Simulation summary

## CoGaSn [No. 62], (001) facet
r²SCAN results
work function: 4.34 eV